PaCr₂B₆ (Immm, No. 71) by DFT-r2SCAN => hyperbolic window width 0.00 eV, ⟨ε_2^inter⟩ (800–2500 nm) 43